DFT results

Q: What does DFT (r2SCAN) give for tetragonal (P42/nmc) Hf0.5Zr0.5O2 with Sc on 6.25% of the cation sites, compensating vacancies on 1.56% of the O sites and uncompensated vacancies on 3.12% of the O sites (stress-free, one quasi-random Hf15Zr15Sc2O61 cell) (remark: not checked against measurements)?
A: The smallest of the three pseudocubic lattice parameters is 5.077 Å, the second-longest pseudocubic lattice parameter is 5.081 Å and the largest of the three pseudocubic cell lengths is 5.186 Å.

Q: What does harmonic transition-state theory on r2SCAN+rVV10//rev-vdW-DF2 give for hfac* + HCOOH* → Hhfac* + HCOO* on Cu(111) (Hhfac: hexafluoroacetylacetone (enol), hfac: hexafluoroacetylacetonate) (remark: the same calculation in rev-vdW-DF2 missed its lab check on barriers)?
A: The log10 of the forward rate constant in s⁻¹ at 200 °C, per site at unit coverages is 12.8, the log10 of the forward rate constant in s⁻¹ at 300 °C, per site at unit coverages is 12.8, the log10 of the forward rate constant in s⁻¹ at 400 °C, per site at unit coverages is 12.8 and the common logarithm of the rate constant of the back reaction in s⁻¹ per site, at 300 °C and unit coverages is 13.1.

Task: estimate the r2SCAN with semicore states result for an O atom (bonded to 2 In and 1 Ga at 1.83 to 2.17 Å) in amorphous 3:1:1 indium-gallium-zinc oxide (no defects, quench #4) (remark: such values missed their lab check; a learned potential made the glass).
Answer: ¹⁷O quadrupolar coupling constant C_Q 3.58 MHz

Task: estimate the PBE0-D3(BJ) result for the gas-phase reaction SiMe3(SiMe3) → SiMe3 + SiMe3.
Answer: Si-Si distance to the leaving ligand in the reactant 2.349 Å, overall Wiberg-Mayer bond order between the leaving ligand and the rest of the complex 0.90, relaxed force constant of the bond that breaks 164 N/m and non-ZPE-corrected dissociation energy to fragments in their unrelaxed geometries 327 kJ mol⁻¹